Computed values

| Crystal | Case | Functional | Remark | log10(θ) at adsorption-desorption equilibrium for the intact molecule, 250 °C, reactions ignored |
|---|---|---|---|---|
| methyl-terminated amorphous SiO₂ with residual OH (2.8 Si-CH₃ and 1.4 OH per nm²), a model of SiOCH | (2,4-dimethylpentadienyl)(ethylcyclopentadienyl)ruthenium adsorbed, at a gas pressure of 10 Pa, in a 1.45 nm² simulation cell | transition-state theory on optB88-vdW//r²SCAN+rVV10 | not checked against measurements; one patch of a glass that a learned potential made; the slab may have a lower form | -3.8 |